Computed values

compound, system, theory, remark, ¹⁷O quadrupole coupling C_Q (eQV_zz/h) [MHz]
low-density a-InGaZnO₄ model with ρ = 5.53 g·cm⁻³, "O atom (bonded to 3 In and 1 Zn; 3.28 Å from the defect) at an O vacancy (charge +2; the missing O was bonded to 2 Ga and 3 Zn; nearest metals Zn at 2.1 Å, Ga at 2.2 Å, Zn at 2.4 Å, Zn at 2.4 Å and Ga at 2.8 Å)", LAK on r2SCAN geometries, such values missed their lab check; a learned potential made the glass; includes a lasting rearrangement of the glass, 1.49